According to PBEsol, V2Pd3 in I4/mmm (-1.5% uniaxial strain along [110]) has a DOS within ~0.2 eV of EF of 0.987 states/eV per atom, an E_strain of 1.377 meV/atom and a stress along the uniaxial loading direction (positive for tension) of -1.934 GPa.